DFT results

compound  space group  method  remark  E_mix (ref. InGaAsSb and InGaPSb, both Pm) [meV per atom]
In3Ga3As2PSb3  Pm  DFT-HSE06  doubtful: it includes the strain energy of another functional's geometry  8.282
In3Ga3AsP2Sb3  Pm, no. 6  DFT-PBE  doubtful: it includes the strain energy of another functional's geometry  3.501